Simulation summary

- reaction Ru(C2H5)Cp(CO)2* + H* → RuCp(CO)2* + C2H6* on Ru(0001) precovered with 7.5 H per nm², 1.59 nm² cell: harmonic transition-state theory on r2SCAN+rVV10//rev-vdW-DF2 (remark: the same calculation in rev-vdW-DF2 missed its lab check on clean surfaces' barriers; the path may rise further; only an estimate, as no saddle converged; may be too fast, as any rise to the separated fragments isn't counted) log10 of the forward rate constant in s⁻¹ at 200 °C, per site at unit coverages 0.7, log10 of the forward rate constant in s⁻¹ at 300 °C, per site at unit coverages 3.0, log10 of the forward rate constant in s⁻¹ at 400 °C, per site at unit coverages 4.6
- MoF3* → MoF2* + F* on Mo(110): harmonic transition-state theory on r2SCAN+rVV10//rev-vdW-DF2 (remark: the same calculation in rev-vdW-DF2 missed its lab check on barriers) 200 °C forward rate constant, log10(k/s⁻¹) 9.2, 300 °C forward rate constant, log10(k/s⁻¹) 9.8, 400 °C forward rate constant, log10(k/s⁻¹) 10.2, log10 of the reverse rate coefficient in s⁻¹ per surface site at 300 °C, for unit coverages of the reacting species 5.3
- AlHCl* → AlH* + Cl* on Rh(111): harmonic transition-state theory on RPBE//rev-vdW-DF2 (remark: a bond is so stretched that an adsorbate may be little more than its pieces; the barrier may be far too high, as the path may not begin at the reactant's lowest pose) 200 °C forward rate constant, log10(k/s⁻¹) -0.5, 300 °C forward rate constant, log10(k/s⁻¹) 1.7, 400 °C forward rate constant, log10(k/s⁻¹) 3.3